{"compound": "the reaction Pt(CH3)3(Cp)* → Pt(CH3)2(Cp)* + CH3* on Pt(111)", "method": "r2SCAN+rVV10//rev-vdW-DF2", "remark": "this method puts whole depositions too far uphill; an adsorbate's ring lies on the surface, and has nearly left its metal", "energy change of the surface reaction, each species adsorbed on its own [eV]": -2.52}
{"compound": "F-terminated Si(100)-(2×1) (one F per dimer atom)", "system": "etch step (*Ge)(*Si)(*SiF)SiF + F(g) → (*Ge)(*SiF)SiF2 + *Si• (F• breaking the Si-Si back bond; Ge in place of one of the site's Si neighbours), 1.18 nm² surface cell", "method": "RPBE//r2SCAN+rVV10", "remark": "not checked against measurements", "ΔE_rxn from isolated reactants to product [eV]": -3.37}
{"compound": "Ni(111) with 1.2 Br per nm² on its terrace", "system": "etch step *NiBr + *Br → NiBr2(g) (the Ni is an adatom, and takes Br from the terrace), 0.83 nm² cell", "method": "RPBE//r2SCAN+rVV10", "remark": "not checked against measurements", "reaction energy excluding product desorption [eV]": -0.11}
{"compound": "the reaction SiH2Cl2* → SiH2Cl* + Cl* on Si-terminated NbSi2(10-12) precovered with 7.8 CH3O per nm²", "system": "1.53 nm² cell", "method": "rev-vdW-DF2", "remark": "not checked against measurements; the surface itself rearranges; an adsorbed state may be short-lived; it may split as it lands; the layer rearranges into a higher form than its reference, and a lower one may exist", "energy change of the surface reaction, each species adsorbed on its own [eV]": 0.33}
{"compound": "reaction Ir(CH2CHCH2)(CO)3* + H* → Ir(CO)3* + CH3CHCH2* on the Ir(100) surface", "method": "RPBE//rev-vdW-DF2", "remark": "this method puts whole depositions too far uphill", "energy change of the surface reaction, each species adsorbed on its own [eV]": -0.23}
{"compound": "the reaction (EtCp)* → cyclo[C(CH2CH2)CHCHCHCH]* + H* on Al/Ru-terminated RuAl(110)", "method": "r2SCAN+rVV10//rev-vdW-DF2", "remark": "not checked against measurements; the slab's lower magnetic state isn't used", "energy change of the surface reaction, each species adsorbed on its own [eV]": -0.39}
{"compound": "hydrogenated amorphous silicon, with 10% H (modelled as H12Si108)", "system": "reaction Si-H + HCl → Si-Cl + H2 of one molecule with one Si-H bond, mean over 3 typical bonds", "method": "r2SCAN on r2SCAN+rVV10 geometries", "remark": "the same calculation in r2SCAN+rVV10 missed its lab check on reaction energies; a learned potential made the glass; some cells of the glass have a lower form", "energy of reaction (referenced to the free gas and pristine glass, with the byproduct desorbed to the gas phase, negative when favorable) [eV]": -0.11}
{"compound": "HI* → H* + I* on O-precovered Ru(0001) (11.8 O/nm²)", "system": "surface cell area 1.02 nm²", "method": "r2SCAN+rVV10//rev-vdW-DF2", "remark": "not checked against measurements", "energy change of the surface reaction, each species adsorbed on its own [eV]": -0.99}